Computed values

At the r²SCAN level, RhPt6Al (space group P4/mmm) shows a shear modulus of elasticity of 79.3 GPa, a Young's modulus of 215 GPa, a Poisson coefficient of 0.36, a crystallographic density D_x of 18.1 g/cm^3, a modulus of hydrostatic compression of 250 GPa and a universal anisotropic index of 0.39. According to r²SCAN, Ba3Lu2O5Te (space group P4/mmm) has a shear modulus of elasticity of 42.0 GPa, a Young's modulus of 106 GPa, a Poisson coefficient of 0.27, a crystallographic density D_x of 7.18 g/cm^3, a modulus of hydrostatic compression of 70.2 GPa and a universal anisotropic index of 0.58. According to r²SCAN, Sc2MnFeSi2C (space group Cm) has a shear modulus of elasticity of 79.0 GPa, a Young's modulus of 196 GPa, a Poisson coefficient of 0.24, a crystallographic density D_x of 4.52 g/cm^3, a modulus of hydrostatic compression of 123 GPa and a universal anisotropic index of 0.51. According to r²SCAN, Co2Al2Ge (space group P-3m1) has a shear modulus of elasticity of 98.2 GPa, a Young's modulus of 246 GPa, a Poisson coefficient of 0.25, a crystallographic density D_x of 6.14 g/cm^3, a modulus of hydrostatic compression of 165 GPa and a universal anisotropic index of 0.13. At the r²SCAN level, TiPt2Al4 (space group R-3m) shows a shear modulus of elasticity of 62.7 GPa, a Young's modulus of 166 GPa, a Poisson coefficient of 0.32, a crystallographic density D_x of 8.21 g/cm^3, a modulus of hydrostatic compression of 155 GPa and a universal anisotropic index of 0.23. At the r2SCAN+rVV10 level, Y8Sn3Te4Se (space group R-3m) shows a shear modulus of elasticity of 38.9 GPa, a Young's modulus of 96.6 GPa, a Poisson coefficient of 0.24, a crystallographic density D_x of 5.94 g/cm^3, a modulus of hydrostatic compression of 62.7 GPa and a universal anisotropic index of 1.1. According to r2SCAN+U, CrZrNbO6 (space group P42nm) has a shear modulus of elasticity of 103 GPa, a Young's modulus of 266 GPa, a Poisson coefficient of 0.30, a crystallographic density D_x of 5.31 g/cm^3, a modulus of hydrostatic compression of 216 GPa and a universal anisotropic index of 1.6. At the r²SCAN level, Rh9Ir2Zn (space group P4/mmm) shows a shear modulus of elasticity of 147 GPa, a Young's modulus of 374 GPa, a Poisson coefficient of 0.27, a crystallographic density D_x of 13.8 g/cm^3, a modulus of hydrostatic compression of 277 GPa and a universal anisotropic index of 0.23. According to r²SCAN, Ca2AuN (space group R-3m) has a shear modulus of elasticity of 33.7 GPa, a Young's modulus of 85.4 GPa, a Poisson coefficient of 0.27, a crystallographic density D_x of 6.00 g/cm^3, a modulus of hydrostatic compression of 61.1 GPa and a universal anisotropic index of 0.38. At the r²SCAN level, Sr2MnRh4As3 (space group P-4m2) shows a shear modulus of elasticity of 46.7 GPa, a Young's modulus of 124 GPa, a Poisson coefficient of 0.33, a crystallographic density D_x of 7.78 g/cm^3, a modulus of hydrostatic compression of 120 GPa and a universal anisotropic index of 0.28. According to r²SCAN, BaPd2Sn (space group P63/mmc) has a shear modulus of elasticity of 23.7 GPa, a Young's modulus of 62.7 GPa, a Poisson coefficient of 0.32, a crystallographic density D_x of 7.48 g/cm^3, a modulus of hydrostatic compression of 56.6 GPa and a universal anisotropic index of 1.3. According to r²SCAN, TmCo4B4 (space group P42/nmc) has a shear modulus of elasticity of 118 GPa, a Young's modulus of 305 GPa, a Poisson coefficient of 0.29, a crystallographic density D_x of 8.76 g/cm^3, a modulus of hydrostatic compression of 241 GPa and a universal anisotropic index of 0.74.